{"compound": "CF₃CHO adsorbate on Rh(100)", "method": "rev-vdW-DF2", "adsorption zero-point energy difference, adsorbed minus free state [eV]": -0.01, "net charge of the adsorbed species by Bader analysis [e]": -0.66, "adsorption-induced work function change at a coverage of one adsorbate per 1.16 nm² [eV]": 0.27, "wavenumber of the stiffest harmonic adsorbate mode [cm^-1]": 2124}